First-principles data

We ran transition-state theory on rev-vdW-DF2//r²SCAN+rVV10 on the reaction [CHO2]* + MoO2Cl2 → Cl* + [CHO2]MoO2Cl at a full inhibitor layer of HCOOH (bound by HCOOH + OH* → CHO2* + H2O; 4.1 per nm²) on a-SiO$_{2}$ (4.1 OH/nm²) (1.45 nm² cell, gas at 10 Pa) (remark: not checked against measurements; an unconfirmed saddle; one patch of a glass that a learned potential made; the slab has a lower form; with estimated vibrations) and found that its log₁₀ of the net reaction rate per surface site (s⁻¹) at 250 °C, side reactions ignored is -11.7, its log₁₀ of the net reaction rate per surface site (s⁻¹) at 400 °C, side reactions ignored is -9.1 and its log₁₀ of the net reaction rate per surface site (s⁻¹) at 550 °C, side reactions ignored is -7.5.
When interstitial oxygen at the asymmetric Σ27 grain boundary (1 $\bar{4}$ 1)/($\bar{1}$1 $\bar{4}$ 5) in body-centred cubic molybdenum (35.4° misorientation) (site ranked 18 of 87 from the most stable by a learned potential, 0.79 solute atoms per nm²) is calculated with LAK + Landauer transport (remark: the same calculation in r2SCAN missed its lab check on pure metals' clean boundaries; the solute changed the boundary's structure), the RA_doped − RA_clean is 0.128 fΩ m², the area-normalized resistance is 1.12 fΩ m², the average electron reflection coefficient, incident from the (1 $\bar{4}$ 1) grain is 57.3 %, the average electron reflection coefficient, incident from the ($\bar{1}$1 $\bar{4}$ 5) grain is 56.5 % and the Landauer conductance per unit cross-sectional area is 0.5063 ×10¹⁵ S/m².
When a pair made of a gallium vacancy and a hafnium atom occupying an indium lattice site in ZnGaInO$_{4}$ (P2/m) (with its cations ordered, in its lowest form at each charge) is calculated with HSEsol (remark: the supercell may bias an open shell's anisotropy; not checked against measurements), the rate of change of the formation energy with equibiaxial tensile strain in (001), charge -1, Fermi level at the top of the valence band is -142 meV/% and the formation energy strain slope, uniaxial tension ∥ [100], q = -1, E$_{F}$ − E$_{VBM}$ = 0 is -19 meV/%.
When Mg on Hf's site in HfO2 (P42/nmc) is calculated with HSE06, the most positive thermodynamically stable charge state is 2 e and the lower end of the stable charge-state range is -2 e.
When one impact of a neutral 4 eV Xe atom on uncovered Pt(111) substrate (incident at 45° from the normal, on a line that passes 0.44 Å from Pt at the top and 1.89 Å from Pt at the top, slab at 0 K, at the moment of the greatest force on the projectile) is calculated with r²SCAN+rVV10 on r²SCAN geometries (remark: not checked against measurements; one trajectory, not a mean), the potential energy change ΔE$_{pot}$ from the resting slab and far-off projectile is 1.09 eV.
When P substituting for one Al atom at a depth of 2.4 Å in Al(111) is calculated with RPBE on rescaled rev-vdW-DF2 geometries (remark: the same calculation in rev-vdW-DF2 missed its lab check on pure metals), the reaction energy of P-for-Al substitution by PH$_{3}$ gas, with 3/2 H$_{2}$(g) and solid Al as by-products is 0.62 eV and the seg. energy (ref. like site at depth 4.7 Å, negative favors this site) is -0.01 eV.
We ran vdW-DF2 on SiCl$_{2}$ adsorbed on the bare (111) facet of Cu (coverage 1.14 per nm², intact) (remark: at best metastable, as a reacted form is lower in r2SCAN+rVV10) and found that its shortest bond from adsorbate Si to surface Cu is 2.36 Å.
When MoCl$_{5}$ adsorbed on silicon (100)-(2×1) terminated with one H per dimer atom (coverage 0.85 per nm², intact) is calculated with r²SCAN+rVV10 (remark: the gap nearly closes, so it's sensitive to the cell and method), the adsorbate net charge from Bader analysis is -0.23 e, the vacuum level shift ΔE$_{vac}$ due to adsorption is 0.35 eV and the absolute Hirshfeld spin moment of the adsorbate is 1.03 Bohr magnetons.
When the reaction Sn (adatom) + Ga (top layer) → Sn (top layer) + Ga (adatom) (an adatom's exchange into the top layer) on clean GaSb(110) (1.58 nm² cell) is calculated with r²SCAN+rVV10, the transition-state Bader charge of the reacting Ga atom is 0.19 e and the transition-state Bader charge of the reacting Sn atom is 0.39 e.
When the reaction Al-O + H2O → Al-OH + H-O of one molecule with one Al-O bond in amorphous Al2O3 (at one 1.79 Å bond picked as typical, with the attacked Al bonded to 4 O, and the leaving O to 3 Al at angles of 125° and 134° to the bond) is calculated with PBE0-D3(BJ) on r²SCAN+rVV10 geometries (remark: barely checked against measurements; a learned potential made the glass; other bonds change too; probably about 0.2 eV too low, to judge by coupled cluster on molecules; the search is unsure in glasses with a metal; the attacked bond doesn't fully break), the barrier height ΔE‡ relative to the infinitely separated molecule and glass is 2.11 eV.
When HfCp(NMe2)3 adsorbed on Ru(0001), with a quarter layer of O in hcp hollows (2×2) (coverage 0.99 per nm², intact) is calculated with rev-vdW-DF2 (remark: not checked against measurements), the E$_{ads}$ (negative for stable adsorption) is -1.76 eV.
When the reaction BH3(g) → BH2* + H* (dissociative adsorption) at two neighbouring atoms of a step's edge (bare Si and bare Si) on otherwise H-covered 4H-SiC(000-1) with bilayer steps (2.62 nm² cell) is calculated with RPBE//r²SCAN+rVV10 (remark: not checked against measurements; a structure isn't fully relaxed; its electronic state is in doubt), the reaction energy relative to the separated reactants is -2.12 eV.